Calculated properties

r2SCAN run on Hf4CN3 in I4/mmm, no. 139 finished: volume = 11.8 Å³ per atom
SevenNet-0 (machine-learned potential) run on AlTiPt6 in P4/mmm, no. 123 finished: volume = 15.3 Å³ per atom
MACE-MPA-0+D3(BJ) (machine-learned potential) run on AsTaO4 in I41/a, no. 88 finished: volume = 10.8 Å³ per atom
MACE-MPA-0 (machine-learned potential) run on In4BAs4Sb in R3m, at 3 GPa finished: volume = 26.5 Å³ per atom